r2SCAN gives Bi2MgRhO6 (space group P21/c) an average volume per atom of 12.2 A^3/atom.
r2SCAN gives hexagonal RaGdSi4N7 (space group No. 186) an average volume per atom of 12.4 A^3/atom.